Task: estimate the LAK result for VTaCB in P-6m2.
Answer: ΔH_f -0.26 eV atom⁻¹

Task: estimate the DFT-r2SCAN result for Si2O3 in P21/c.
Answer: ΔH_f -2.17 eV atom⁻¹

Q: What does DFT (LDA) give for rhombohedral Li4ZnN2 in R-3m?
A: The ΔH_f is -0.68 eV atom⁻¹.

Task: estimate the GAM result for rhombohedral Ba3Y4O9 in R3.
Answer: ΔH_f -2.80 eV atom⁻¹

Q: What does DFT-HSE06 give for tetragonal K2AlTlTe4 in I-42m?
A: The ΔH_f is -0.77 eV atom⁻¹.

Task: estimate the WC result for CsH2I in Pmmn.
Answer: ΔH_f -0.83 eV atom⁻¹

Task: estimate the DFT-PBEsol result for orthorhombic ZrVMo in Imma.
Answer: ΔH_f -0.11 eV atom⁻¹

Task: estimate the MACE-MPA-0 (machine-learned potential) result for tetragonal Ru2PtNi in P4mm.
Answer: ΔH_f 0.03 eV atom⁻¹